First-principles data

1. Y located at the Σ7 (321)[-111] symmetrical tilt grain boundary in body-centred cubic Mo, one segregated atom for every 0.93 nm² of boundary: r²SCAN (remark: not checked against measurements) surface segregation energy from a substitutional site in bulk Mo, solute left at its as-cleaved site (negative if bound) -2.67 eV